Calculated properties

At the r²SCAN+rVV10 level, an Y-on-Mo substitution in alpha-MoTe2 (remark: the spin is unsure) shows a N_unpaired (q = 0) of 1, a N_unpaired (q = -1) of 2, a N_unpaired (q = -2) of 1, a N_unpaired (q = -3) of 0.0, an on-site magnetic moment of Y in the 0 charge state, integrated over the PAW sphere of 0.04 μB and an on-site magnetic moment of Y in the -1 charge state, integrated over the PAW sphere of 0.07 μB. According to r²SCAN, an Al-on-Hf substitution in baddeleyite-type HfO2 has a N_unpaired (q = +1) of 0.0, a N_unpaired (q = 0) of 1 and a N_unpaired (q = -1) of 0.0. According to r²SCAN, substitutional As in C [Fd-3m] has a N_unpaired (q = +1) of 0.0, a N_unpaired (q = 0) of 1 and an on-site magnetic moment of As in the 0 charge state, integrated over the PAW sphere of 0.06 μB. At the r²SCAN level, Re on Zn's site in wurtzite ZnO [P63mc] (remark: the spin is unsure) shows a N_unpaired (q = +4) of 1, a N_unpaired (q = +3) of 2, a N_unpaired (q = +2) of 1, an on-site magnetic moment of Re in the +4 charge state, integrated over the PAW sphere of 0.77 μB and an on-site magnetic moment of Re in the +3 charge state, integrated over the PAW sphere of 1.59 μB. At the r²SCAN level, a Mg-on-Ti substitution in tetragonal BaTiO3 [P4mm] (remark: the perfect host is probably unstable at 0 K) shows a N_unpaired (q = 0) of 0.0, a N_unpaired (q = -1) of 1 and a N_unpaired (q = -2) of 0.0. According to r²SCAN+rVV10, Sr on B's site in h-BN [P63/mmc] (remark: the spin is unsure) has a N_unpaired (q = +1) of 2, a N_unpaired (q = 0) of 1, a N_unpaired (q = -1) of 0.0, an on-site magnetic moment of Sr in the +1 charge state, integrated over the PAW sphere of 0.01 μB and an on-site magnetic moment of Sr in the 0 charge state, integrated over the PAW sphere of 0.01 μB. According to r²SCAN, Ni on Zr's site in ZrO2 [P42/nmc] has a N_unpaired (q = +6) of 2, a N_unpaired (q = +5) of 1, a N_unpaired (q = +4) of 0.0, a N_unpaired (q = -1) of 3, a N_unpaired (q = -2) of 2 and a N_unpaired (q = -3) of 1. At the r²SCAN level, an Au-on-Zr substitution in ordered Hf0.5Zr0.5O2 [P21] (an ordered alloy) (remark: the spin is unsure) shows a N_unpaired (q = +1) of 0.0, a N_unpaired (q = 0) of 1, a N_unpaired (q = -1) of 0.0, a N_unpaired (q = -2) of 1, a N_unpaired (q = -3) of 0.0 and an on-site magnetic moment of Au in the 0 charge state, integrated over the PAW sphere of 0.31 μB. At the r²SCAN+rVV10 level, a Si-on-Mo substitution in 2H-MoS2 (remark: the spin is unsure) shows a N_unpaired (q = -1) of 1, a N_unpaired (q = -2) of 0.0 and an on-site magnetic moment of Si in the -1 charge state, integrated over the PAW sphere of 0.01 μB. At the r²SCAN level, P on Mg's site in rutile MgF2 [P42/mnm] shows a N_unpaired (q = +3) of 0.0, a N_unpaired (q = +1) of 0.0, a N_unpaired (q = 0) of 1, a N_unpaired (q = -1) of 0.0, a N_unpaired (q = -2) of 1 and a N_unpaired (q = -3) of 0.0. According to r²SCAN, a Ga-on-Mg substitution in MgO has a N_unpaired (q = +1) of 0.0 and a N_unpaired (q = 0) of 1. At the r²SCAN level, a Sn-on-C substitution in 4H-SiC (on the 2b site with 4 Si neighbours at a mean 1.88 Å) (remark: the spin is unsure) shows a N_unpaired (q = +1) of 1, a N_unpaired (q = 0) of 0.0 and an on-site magnetic moment of Sn in the +1 charge state, integrated over the PAW sphere of 0.25 μB. According to r²SCAN+rVV10, interstitial Ru in In4AsP3 [P-43m] (an ordered alloy) (remark: the spin is unsure; a lower state may be missing) has a N_unpaired (q = +2) of 0.0, a N_unpaired (q = +1) of 3, a N_unpaired (q = 0) of 2, an on-site magnetic moment of Ru in the +1 charge state, integrated over the PAW sphere of 1.86 μB and an on-site magnetic moment of Ru in the 0 charge state, integrated over the PAW sphere of 1.34 μB. At the r²SCAN level, N at an interstitial site in Si (remark: the spin is unsure; a lower state may be missing) shows a N_unpaired (q = +1) of 0.0, a N_unpaired (q = 0) of 1, a N_unpaired (q = -1) of 0.0 and an on-site magnetic moment of N in the 0 charge state, integrated over the PAW sphere of 0.02 μB. At the r²SCAN level, interstitial Ta in Dy2O3 [Ia-3] (remark: the spin is unsure; a lower state may be missing) shows a N_unpaired (q = +5) of 0.0, a N_unpaired (q = +4) of 1, a N_unpaired (q = +3) of 2, a N_unpaired (q = +2) of 3, a N_unpaired (q = +1) of 2 and a N_unpaired (q = 0) of 1. At the r²SCAN level, Fe on Ga's site in GaAl7N8 [Cm] (an ordered alloy) shows a N_unpaired (q = +2) of 3, a N_unpaired (q = +1) of 4, a N_unpaired (q = 0) of 5, a N_unpaired (q = -1) of 4, an on-site magnetic moment of Fe in the +2 charge state, integrated over the PAW sphere of 2.66 μB and an on-site magnetic moment of Fe in the +1 charge state, integrated over the PAW sphere of 3.35 μB. According to r²SCAN, a Zr-on-Sc substitution in ordered Sc0.125Al0.875N [Cm] (an ordered alloy) has a N_unpaired (q = +1) of 0.0 and a N_unpaired (q = 0) of 1. At the r²SCAN+rVV10 level, a C-on-In substitution in ordered In0.75Al0.25As [P-43m] (an ordered alloy) shows a N_unpaired (q = +1) of 0.0, a N_unpaired (q = 0) of 1 and an on-site magnetic moment of C in the 0 charge state, integrated over the PAW sphere of 0.12 μB. According to r²SCAN, a Si-on-Li substitution in ferroelectric LiTaO3 [R3c] has a N_unpaired (q = +3) of 0.0 and a N_unpaired (q = +2) of 1. At the r²SCAN level, Ni at an interstitial site in InN (remark: a lower state may be missing) shows a N_unpaired (q = +2) of 2 and an on-site magnetic moment of Ni in the +2 charge state, integrated over the PAW sphere of 1.25 μB. At the r²SCAN+rVV10 level, a Mn-on-Ga substitution in GaSb shows a N_unpaired (q = 0) of 4, a N_unpaired (q = -1) of 5, an on-site magnetic moment of Mn in the 0 charge state, integrated over the PAW sphere of 4.12 μB and an on-site magnetic moment of Mn in the -1 charge state, integrated over the PAW sphere of 4.20 μB. At the r²SCAN level, a La-on-Al substitution in YAG (Y3Al5O12) [Ia-3d] (on the 16a site with 6 O neighbours at a mean 1.92 Å) shows a N_unpaired (q = +1) of 1 and a N_unpaired (q = 0) of 0.0. At the r²SCAN level, a Cu-on-B substitution in zinc-blende BP [F-43m] (remark: the spin is unsure) shows a N_unpaired (q = +1) of 1, a N_unpaired (q = 0) of 0.0, a N_unpaired (q = -1) of 1, a N_unpaired (q = -2) of 0.0 and an on-site magnetic moment of Cu in the +1 charge state, integrated over the PAW sphere of 0.20 μB. According to r²SCAN, N at an interstitial site in GaAs (remark: a lower state may be missing) has a N_unpaired (q = +1) of 0.0, a N_unpaired (q = 0) of 1 and a N_unpaired (q = -1) of 0.0. At the r²SCAN level, a C-on-N substitution in YAl3N4 [Cm] (an ordered alloy, on the 2a site with 2 Al + 2 Y neighbours at a mean 1.99 Å) shows a N_unpaired (q = +3) of 0.0, a N_unpaired (q = +2) of 1, a N_unpaired (q = +1) of 0.0, a N_unpaired (q = 0) of 1 and a N_unpaired (q = -1) of 0.0. At the r²SCAN level, an In-on-Al substitution in rhombohedral AlF3 shows a N_unpaired (q = 0) of 0.0, a N_unpaired (q = -1) of 1, a N_unpaired (q = -2) of 0.0 and an on-site magnetic moment of In in the -1 charge state, integrated over the PAW sphere of 0.47 μB. According to r²SCAN, a Ru-on-Cu substitution in cuprite (Cu2O) (remark: the spin is unsure) has a N_unpaired (q = +1) of 2, a N_unpaired (q = 0) of 3, a N_unpaired (q = -1) of 2, an on-site magnetic moment of Ru in the +1 charge state, integrated over the PAW sphere of 1.61 μB, an on-site magnetic moment of Ru in the 0 charge state, integrated over the PAW sphere of 1.95 μB and an on-site magnetic moment of Ru in the -1 charge state, integrated over the PAW sphere of 1.75 μB. According to r²SCAN, a Zr-on-Al substitution in AlN (remark: the spin is unsure) has a N_unpaired (q = +1) of 0.0, a N_unpaired (q = 0) of 1, a N_unpaired (q = -1) of 2, an on-site magnetic moment of Zr in the 0 charge state, integrated over the PAW sphere of 0.56 μB and an on-site magnetic moment of Zr in the -1 charge state, integrated over the PAW sphere of 0.95 μB. According to r²SCAN, an As-on-Ge substitution in ordered Ge0.25Si0.75 [P-4m2] (an ordered alloy) has a N_unpaired (q = +1) of 0.0, a N_unpaired (q = 0) of 1 and an on-site magnetic moment of As in the 0 charge state, integrated over the PAW sphere of 0.02 μB. At the r²SCAN level, La on Al's site in MgAl2O4 spinel [Fd-3m] shows a N_unpaired (q = +1) of 1 and a N_unpaired (q = 0) of 0.0.